First-principles data

When the reaction O-H* + MoO2Cl2 → O-MoO2Cl* + HCl at a full inhibitor layer of acetic acid (bound by AcOH + OH* → C2H3O2* + H2O; 4.1 per nm²), less one molecule per cell, on amorphous MoO3 with 4.1 × 10¹⁴ OH/cm² (model of Mo native oxide) (1.46 nm² cell) is calculated with optB88-vdW//r²SCAN+rVV10 (remark: not checked against measurements; a structure isn't fully relaxed; from a constrained structure, not a true saddle; one patch of a glass that a learned potential made; the reference layer relaxed to a lower form), the TS energy relative to separated reactants is -0.29 eV, the surface reaction barrier starting from the adsorbed state is 0.39 eV and the ΔETS, inhibited minus uninhibited surface, each at its best site is -0.29 eV.
When the reaction [C8H20NSi]* + HfCl4 → Cl* + [C8H20NSi]HfCl3* at a full inhibitor layer of (tert-butyl)(dimethylamino)dimethylsilane (bound by SiMe2(tBu)(NMe2) → SiC8H20N* + ½ H2; 2.0 per nm²) on bare (110) face of tungsten (1.48 nm² cell) is calculated with rev-vdW-DF2//r²SCAN+rVV10 (remark: not checked against measurements; an unconfirmed saddle), the TS energy relative to separated reactants is 0.76 eV and the surface reaction barrier starting from the adsorbed state is 1.21 eV.
When the reaction Ru(EtCp)(dmpd) → C14H19Ru* + H* (by C-H scission; Ru(EtCp)(dmpd) = (2,4-dimethylpentadienyl)(ethylcyclopentadienyl)ruthenium) at a full inhibitor layer of butanethiol (bound by BuSH → C4H9S* + ½ H2; 6.1 per nm²) on bare Cu(111) (1.48 nm² cell) is calculated with rev-vdW-DF2//r²SCAN+rVV10 (remark: not checked against measurements; a surface atom is drawn up, over an unknown barrier; from a constrained structure, not a true saddle; includes a rearrangement of the surface; the inhibitors move aside, over an unknown barrier), the TS energy relative to separated reactants is 3.74 eV, the surface reaction barrier starting from the adsorbed state is 4.13 eV and the ΔETS, inhibited minus uninhibited surface, each at its best site is 3.40 eV.
When the reaction O-H* + Hf(NO3)4 → O-Hf(NO3)3* + HNO3 at a full inhibitor layer of aniline (bound by aniline + OH* → C6H6N* + H2O; 4.2 per nm²), less one molecule per cell, on a-HfO2 slab with 6.7 surface OH per nm² (1.19 nm² cell) is calculated with optB88-vdW//r²SCAN+rVV10 (remark: not checked against measurements; from a constrained structure, not a true saddle; one patch of a glass that a learned potential made), the TS energy relative to separated reactants is -0.60 eV, the surface reaction barrier starting from the adsorbed state is 0.39 eV and the ΔETS, inhibited minus uninhibited surface, each at its best site is 0.92 eV.